DFT results

Crystal & Case & Method & Remark & Result \\
\hline
clean (110) facet of W & reaction ZrCp(NMe2)3 → Zr(C5H5)(NMe2)2* + NMe2* (ZrCp(NMe2)3 = (cyclopentadienyl)tris(dimethylamido)zirconium) at a full inhibitor layer of butanethiol (bound by BuSH → C4H9S* + ½ H2; 6.1 per nm²), less one molecule per cell,, cell footprint 1.48 nm² & optB88-vdW//r2SCAN+rVV10 & not checked against measurements; a surface atom is drawn up, over an unknown barrier; from a constrained structure, not a true saddle; the reference layer relaxed to a lower form & ΔE‡ relative to the separated reactants 5.67 eV; activation energy from the adsorbed state 6.51 eV; inhibitor-induced shift in transition-state energy (inhibited minus uninhibited surface, each at its best site) 8.23 eV \\
bare Ru(0001) & reaction [C2H5S]* + Hf(NMe2)4 → NMe2* + [C2H5S]Hf(NMe2)3 (Hf(NMe2)4 = tetrakis(dimethylamido)hafnium) at a full inhibitor layer of diethyl disulfide (bound by Et2S2 → 2 C2H5S*; 2.5 per nm²), 1.57 nm² cell & r2SCAN+rVV10 & not checked against measurements; from a constrained structure, not a true saddle & ΔE‡ relative to the separated reactants 1.09 eV; activation energy from the adsorbed state 1.78 eV \\
bare Cu(111) & reaction Mo(C6H6)2 → Mo(C6H6)* + C6H6*, 0.88 nm² cell & r2SCAN+rVV10 & this method missed its lab check on barriers; a lower path may exist; a structure isn't fully relaxed; crowded by its periodic images & ΔE‡ relative to the separated reactants 0.37 eV \\
amorphous Si3N4 with 4.3×10¹⁴ cm⁻² NH2 and 4.3×10¹⁴ cm⁻² NH & reaction N-H* + MoCp2H2 → N-MoH(C5H5)2* + H2 (MoCp2H2 = bis(cyclopentadienyl)dihydridomolybdenum) at a full inhibitor layer of acetic acid (bound by AcOH + NH2* → C2H3O2* + NH3; 4.3 per nm²), cell footprint 1.16 nm² & rev-vdW-DF2//r2SCAN+rVV10 & not checked against measurements; a spectator ligand has slipped on or left its metal; an unconfirmed saddle; its edge-sharing tetrahedra may be unusually reactive; one patch of a glass that a learned potential made; the slab has a lower form & ΔE‡ relative to the separated reactants 2.50 eV; activation energy from the adsorbed state 3.25 eV; inhibitor-induced shift in transition-state energy (inhibited minus uninhibited surface, each at its best site) 0.68 eV \\
disordered RuO2/Ru(0001) with 3.8 OH nm⁻², a stand-in for ruthenium's native oxide & reaction O-H* + Mo(NMe2)4 → O-Mo(NMe2)3* + HNMe2 (Mo(NMe2)4 = tetrakis(dimethylamido)molybdenum), cell footprint 1.57 nm² & r2SCAN+rVV10 & this method missed its lab check on barriers; a lower path may exist; one patch of a glass that a learned potential made & ΔE‡ relative to the separated reactants -3.67 eV \\
F-terminated amorphous HfO2 (6.7 F nm⁻²) & reaction [C6H6N]H* + Ru(EtCp)2 → [C6H6N]Ru(EtCp)* + EtCpH (Ru(EtCp)2 = bis(ethylcyclopentadienyl)ruthenium) at a full inhibitor layer of aniline (bound by aniline → aniline*; 3.3 per nm²), less one molecule per cell,, cell footprint 1.19 nm² & HSE06-D3(BJ)//r2SCAN+rVV10 & not checked against measurements; an unconfirmed saddle; one patch of a glass that a learned potential made; other bonds change too; the slab has a lower form & ΔE‡ relative to the separated reactants 2.22 eV; activation energy from the adsorbed state 3.44 eV \\
bare Mo(110) & reaction [C5H4N]* + MoO2Cl2 → Cl* + [C5H4N]MoO2Cl* at a full inhibitor layer of pyridine (bound by pyridine → C5H4N* + ½ H2; 4.6 per nm²), 1.54 nm² cell & optB88-vdW//r2SCAN+rVV10 & not checked against measurements; from a constrained structure, not a true saddle & ΔE‡ relative to the separated reactants 0.37 eV \\
TiN (100), bare & reaction [C6H6N]* + Ru(chd)(CO)3 → [C6H6N]Ru(chd)(CO)2* + CO (Ru(chd)(CO)3 = tricarbonyl(1,3-cyclohexadiene)ruthenium) at a full inhibitor layer of aniline (bound by aniline → C6H6N* + ½ H2; 4.5 per nm²), less one molecule per cell,, cell footprint 1.78 nm² & optB88-vdW//r2SCAN+rVV10 & not checked against measurements; a spectator ligand has slipped on or left its metal; an unconfirmed saddle & ΔE‡ relative to the separated reactants 1.60 eV; activation energy from the adsorbed state 2.36 eV \\
hydroxylated hexagonal La2O3(0001) slab with a surface OH concentration of 10.0 nm⁻² & reaction Ru(tmm)(CO)3 → RuC7H6O3* (in which the surface's O-H bond parts; Ru(tmm)(CO)3 = tricarbonyl(trimethylenemethane)ruthenium) at a full inhibitor layer of butanethiol (bound by BuSH + OH* → C4H9S* + H2O; 5.8 per nm²), cell footprint 1.20 nm² & rev-vdW-DF2//r2SCAN+rVV10 & not checked against measurements; from a constrained structure, not a true saddle; the slab has a lower form; the surface has many forms, and lower ones may exist & ΔE‡ relative to the separated reactants 5.68 eV; activation energy from the adsorbed state 5.95 eV; inhibitor-induced shift in transition-state energy (inhibited minus uninhibited surface, each at its best site) 5.69 eV \\
methylated amorphous SiO2 with 2.8 Si-CH3/nm² and 1.4 OH/nm² (model of SiOCH) & reaction O-H* + AlHMe2 → O-AlMe2* + H2 (AlHMe2 = hydridodimethylaluminium) at a full inhibitor layer of (dimethylamino)trimethylsilane (bound by SiMe3(NMe2) + H* → SiC3H9* + C2H7N; 0.7 per nm²), cell footprint 1.45 nm² & r2SCAN+rVV10 & not checked against measurements; one patch of a glass that a learned potential made; the slab may have a lower form & ΔE‡ relative to the separated reactants 0.28 eV; activation energy from the adsorbed state 1.17 eV; inhibitor-induced shift in transition-state energy (inhibited minus uninhibited surface, each at its best site) 1.03 eV; E(adsorbed products) − E(separated reactants) -1.17 eV; reaction energy to the fully separated products, referenced to the separated reactants -1.07 eV \\
hydroxylated wurtzite ZnO(0001) (5.6 bridging OH/nm²) & reaction [C4H9S]* + Hf(NMe2)4 → NMe2* + [C4H9S]Hf(NMe2)3 (Hf(NMe2)4 = tetrakis(dimethylamido)hafnium) at a full inhibitor layer of butanethiol (bound by BuSH + OH* → C4H9S* + H2O; 5.5 per nm²), cell footprint 1.44 nm² & HSE06-D3(BJ)//r2SCAN+rVV10 & not checked against measurements; from a constrained structure, not a true saddle; the polar slab has an unscreened field & ΔE‡ relative to the separated reactants 6.30 eV; activation energy from the adsorbed state 6.86 eV \\
clean (111) facet of Pt & reaction Hf(NMe2)4 → Hf(NMe2)3* + NMe2* (Hf(NMe2)4 = tetrakis(dimethylamido)hafnium) at a full inhibitor layer of acetic acid (bound by AcOH → C2H3O2* + ½ H2; 7.2 per nm²), cell footprint 1.67 nm² & r2SCAN+rVV10 & not checked against measurements; a surface atom is drawn up, over an unknown barrier; from a constrained structure, not a true saddle; the inhibitors move aside, over an unknown barrier & ΔE‡ relative to the separated reactants 2.09 eV; activation energy from the adsorbed state 2.66 eV; inhibitor-induced shift in transition-state energy (inhibited minus uninhibited surface, each at its best site) 5.47 eV \\